According to RPBE//rev-vdW-DF2, the reaction Mo(CH2CHCH2)Cp(CO)2(g) + 3 H2(g) → Mo(s) + 4 C2H4(g) + 2 CO(g) (remark: this method missed its lab check, putting depositions too far uphill) has an electronic energy of reaction of 1.42 eV, a Gibbs free energy of reaction at 200 °C and 1 bar partial pressure of each gas of -0.33 eV, a Gibbs free energy of reaction at 300 °C and 1 bar partial pressure of each gas of -0.74 eV and a Gibbs free energy of reaction at 400 °C and 1 bar partial pressure of each gas of -1.14 eV.
At the RPBE//rev-vdW-DF2 level, the reaction Rh(EtCp)(CO)2(g) → Rh(s) + 19/20 cyclo[C(CHCH3)CHCHCHCH](g) + 2 CO(g) + 7/20 CH4(g) (remark: this method missed its lab check, putting depositions too far uphill) shows an electronic energy of reaction of 1.94 eV, a Gibbs free energy of reaction at 200 °C and 1 bar partial pressure of each gas of 0.13 eV, a Gibbs free energy of reaction at 300 °C and 1 bar partial pressure of each gas of -0.21 eV and a Gibbs free energy of reaction at 400 °C and 1 bar partial pressure of each gas of -0.55 eV.
At the optB88-vdW//rev-vdW-DF2 level, the reaction Ru(tmm)(CO)3(g) + 11/2 O2(g) → Ru(s) + 7 CO2(g) + 3 H2(g) (tmm: trimethylenemethane) (remark: this method missed its lab check, putting depositions too far uphill) shows an electronic energy of reaction of -23.07 eV, a Gibbs free energy of reaction at 200 °C and 1 bar partial pressure of each gas of -25.13 eV, a Gibbs free energy of reaction at 300 °C and 1 bar partial pressure of each gas of -25.48 eV and a Gibbs free energy of reaction at 400 °C and 1 bar partial pressure of each gas of -25.84 eV.